DFT results

quartz (silica) (P3$_2$21), (0001)-oriented surface, 5.5 Å thick film
functional: PBE
ionization energy: 7.97 eV
experimental value: SiO2 (amorphous): ionisation energy = 9.4 eV

indium aluminum antimonide InAl$_2$Sb$_3$ (I$\bar{4}$m2), (100)-oriented surface, 4.4 Å thick film
functional: r2SCAN
ionization energy: 5.18 eV

Zn-Al compound Zn$_2$Al$_5$ (C2/m)
functional: PBE
lattice parameter along the a axis: 9.447 Å
unit-cell parameter b: 2.883 Å
c-axis lattice parameter: 8.372 Å
crystal density: 3.889 g/cm3
mean NN distance: 2.808 Å
∠(a, c) of the conventional cell: 95.80 deg

scandium vanadium silicide ScVSi$_2$ (Pmn2$_1$), (100)-oriented surface, 5.4 Å thick film
functional: PBEsol
WF: 3.90 eV

barium strontium zirconium oxide BaSrZr$_2$O$_6$ (Pmn2$_1$)
functional: PBE
remark: doubtful
hole effective mass (harmonic mean over directions): 3.760 m_e

Nb-W-Al compound NbWAl$_6$ (Cmmm), aluminum-site tin (site 1 of 3), sublattice concentration 1/24
functional: PBE+rVV10L
remark: doubtful
electronic density of states near the Fermi level (within about 0.4 eV): 0.387 states/eV per atom

GeO$_2$ (germanium dioxide), film with its surfaces parallel to the (001) planes, approx. thickness 7 Å, Sn instead of the outermost Ge
functional: r2SCAN
computed minimum direct band gap: 0.601 eV

niobium vanadium carbide NbVC (P3m1), neutral antisite vanadium on the niobium sublattice, 27-atom simulation cell
functional: PBEsol
average outward movement of the atoms coordinating the defect site: -0.030 Å
maximum change in position of a host atom: 0.032 Å

In2PAs (P3m1)
functional: PBEsol
lattice parameter along the a axis: 4.212 Å
c-axis lattice parameter: 20.78 Å

NbP (niobium phosphide) (P$\bar{6}$m2), (11$\bar{2}$0)-oriented surface, 6.6 Å thick film
functional: PBEsol
WF: 4.10 eV

PtTe (R-3m), neutral Te-on-Pt antisite, 28-atom cell, Pt-rich
functional: PBE
remark: doubtful: it includes the strain energy of another functional's geometry
formation enthalpy: 1.76 eV

BrSW (001) (F$\bar{4}$3m), 15.1 Å thick film
functional: PW91
computed energy band gap: 0.62 eV

skutterudite As$_{12}$LaOs$_4$, neutral vacancy on the osmium sublattice, 34-atom simulation cell
functional: r2SCAN
electronic density of states near the Fermi level (within about 0.4 eV): 0.184 states/eV per atom

Ru-Co-Cu-Al compound Ru$_2$CoCuAl$_2$ (Cmmm), (100)-oriented surface, 4.1 Å thick film
functional: PBE
mean NN distance: 2.501 Å
film thickness t from the outermost nuclear positions: 3.013 Å
closest atom–atom distance: 2.466 Å

PbSe (lead selenide) (Cmcm)
functional: GLLB-SC
computed minimum direct band gap: 1.624 eV
experimental value: PbSe (rocksalt, Fm-3m): smallest direct gap = 0.29 eV (300 K)

CsCl-type potassium iodide (110), 15.4 Å thick film
functional: PBE
mean NN distance: 3.714 Å
film thickness t from the outermost nuclear positions: 12.36 Å
closest atom–atom distance: 3.654 Å